Calculated properties

rhombohedral Ta5W3 [No. 155], -1% uniaxial strain along [0001]
functional: CHGNet 0.3.0 (machine-learned potential)
atomic volume: 17.7 A^3/atom

Hg3Cd3SSe5 [P3m1]
functional: PET-OMat-S (machine-learned potential)
G_VRH: 14.96 GPa
VRH Young's modulus: 40.31 GPa
elastic constant C11: 65.28 GPa
elastic constant C12: 36.99 GPa
elastic constant C13: 29.99 GPa
elastic constant C33: 72.32 GPa